trigonal Zn₂BiBr in P3m1 / LDA / lowest zone-centre optic mode frequency (negative when imaginary): 22.04 cm-1
trigonal TiSn₂SSe₅ in P3m1 / PET-OMat-S+D3(BJ) (machine-learned potential) / lowest zone-centre optic mode frequency (negative when imaginary): 21.08 cm-1
Ge3Si5 in Cm, +1.5% uniaxial strain along [100], other dimensions held / GFN1-xTB (tight binding) / lowest zone-centre optic mode frequency (negative when imaginary): 71.37 cm-1
CdHg3S3Te in Pmm2 / PET-OMat-S (machine-learned potential) / lowest zone-centre optic mode frequency (negative when imaginary): -112.8 cm-1
trigonal ordered WSe₀.₅Te₁.₅ in P3m1, -0.8% biaxial strain parallel to (0001) / PBE+D3(BJ) / lowest zone-centre optic mode frequency (negative when imaginary): 28.70 cm-1
K3LaBr6 in Fm-3m / SevenNet-0 (machine-learned potential) / lowest zone-centre optic mode frequency (negative when imaginary): -37.13 cm-1
orthorhombic MgTiGeO₅ in Amm2 / rigid-ion Morse (force field) / lowest zone-centre optic mode frequency (negative when imaginary): 103.6 cm-1
rhombohedral ordered In₀.₅Al₁.₅O₃ in R3̄ / MACE-MPA-0 (machine-learned potential) / lowest zone-centre optic mode frequency (negative when imaginary): 131.5 cm-1